Simulation summary

| compound | space group | method | formation energy [eV/atom] |
|---|---|---|---|
| Au1 Ni2 Sn1 | Fm3̄m | DFT-LDA | -0.17 |